{"formula": "hydrogen interstitial (H_i) in amorphous Ga-Zn oxide with Ga:Zn = 1:5", "case": "realization no. 1 of the 150-atom cell", "xc": "r2SCAN + transition-state theory", "remark": "a learned potential made the glass; not checked against measurements", "proton-to-deuteron diffusion coefficient ratio at 100 °C": 1.7, "proton-to-deuteron diffusion coefficient ratio at 200 °C": 1.5, "proton-to-deuteron diffusion coefficient ratio at 300 °C": 1.4, "proton-to-deuteron diffusion coefficient ratio at 400 °C": 1.3}